Calculated properties

HSE predicts that Sc$_4$PtNi$_2$Sn (R$\bar{3}$m) has a bulk modulus K of 110 GPa. r²SCAN gives CaCu$_6$Ga$_2$ (P4/mmm) (on the lattice of CaCu6Si2) a bulk modulus K of 128 GPa.